1. MgBiAsO4 in Cm: PBEsol+D3 directional harmonic mean hole mass ⟨1/mh*⟩⁻¹ 3.174 m₀
2. InGaAlSb3 in Cm: DFT (r2SCAN) directional harmonic mean hole mass ⟨1/mh*⟩⁻¹ 0.084 m₀, highest Γ-point phonon frequency of the simulation cell 315.3 cm^-1, excess enthalpy over a mechanical mixture of Cm Ga2AlSb3 and Cm In2AlSb3 5.270 meV/atom
3. CaSn3O4 in P-62c: DFT-PBEsol directional harmonic mean hole mass ⟨1/mh*⟩⁻¹ 1.004 m₀
4. In5Ga2P3As4 in R3m: AK13 directional harmonic mean hole mass ⟨1/mh*⟩⁻¹ 0.214 m₀
5. BeZn5S4Te2 in Cm: PBEsol+D3(BJ) directional harmonic mean hole mass ⟨1/mh*⟩⁻¹ 0.459 m₀
6. RbRhTe2 in P-3m1: DFT (r2SCAN) directional harmonic mean hole mass ⟨1/mh*⟩⁻¹ 0.650 m₀
7. Cs2KRbAu2P2 in Pm: AK13 (remark: doubtful) directional harmonic mean hole mass ⟨1/mh*⟩⁻¹ 2.117 m₀
8. Ba2CdO3 in P-3m1: DFT (r2SCAN) directional harmonic mean hole mass ⟨1/mh*⟩⁻¹ 0.973 m₀
9. Pb3S2Se in C2/c: LDA (VWN) (remark: doubtful: the gap is so narrow that the bands may be inverted) directional harmonic mean hole mass ⟨1/mh*⟩⁻¹ 0.118 m₀
10. Li3Ti3Ir3Sn2Si in Imm2: r2SCAN+D3(BJ)-ATM (remark: doubtful) directional harmonic mean hole mass ⟨1/mh*⟩⁻¹ 0.807 m₀
11. Sr2OIBr in Ima2: DFT (LDA) (remark: doubtful) directional harmonic mean hole mass ⟨1/mh*⟩⁻¹ 1.019 m₀
12. ScBi3S6 in R-3: DFT (LDA) directional harmonic mean hole mass ⟨1/mh*⟩⁻¹ 0.803 m₀
13. K3RbMg4Bi4 in I4mm: DFT-PBEsol (remark: doubtful) directional harmonic mean hole mass ⟨1/mh*⟩⁻¹ 0.433 m₀
14. YAgPb2S4 in P2/m: r2SCAN+rVV10+SOC (remark: doubtful) directional harmonic mean hole mass ⟨1/mh*⟩⁻¹ 0.323 m₀
15. CaHgBr2 in R-3m: DFT (r2SCAN) directional harmonic mean hole mass ⟨1/mh*⟩⁻¹ 1.715 m₀
16. RbMgAgTe2 in I-4m2: DFT (LDA) (remark: doubtful) directional harmonic mean hole mass ⟨1/mh*⟩⁻¹ 0.895 m₀